DFT results

Task: estimate the r2SCAN result for Al2O3: α-Al2O3 with 1 C and 1 N added, and 1 Al and 2 O removed, structure ac2a6a.
Answer: energy relative to the starting structure -1.97 eV

Task: estimate the PBEsol result for Si: silicon with 1 P and 2 Sb added, and 4 Si removed, in charge state +2, structure 297db5.
Answer: energy relative to the starting structure 0.01 eV

Q: What does r2SCAN give for SiO2: α-quartz with 2 F and 2 H added, and 1 O removed, in charge state +2, structure 6d2d38?
A: The energy relative to the starting structure is -1.27 eV.

Q: What does PBEsol give for WSe2: monolayer WSe2 with 2 O added and 1 Se removed, structure 94c1af?
A: The energy relative to the starting structure is -0.08 eV.

Task: estimate the PBEsol result for GaN: GaN with 2 Ga and 1 Mg added, in charge state +2, structure 4e0b75.
Answer: energy relative to the starting structure -0.50 eV

Q: What does PBEsol give for In2O3: In2O3 with 1 Ga, 1 O and 1 H added, and 1 In removed, in charge state +1, structure 41832c?
A: The energy relative to the starting structure is -0.48 eV.

Q: What does r2SCAN give for SiC: 4H-SiC with 1 C, 1 O and 1 P added, in charge state −1, structure 8e7f94?
A: The energy relative to the starting structure is -7.79 eV.

Task: estimate the PBEsol result for HfO2: monoclinic HfO2 with 3 C, 1 F and 1 H added, and 3 O removed, in charge state +2, structure be5691.
Answer: energy relative to the starting structure -4.44 eV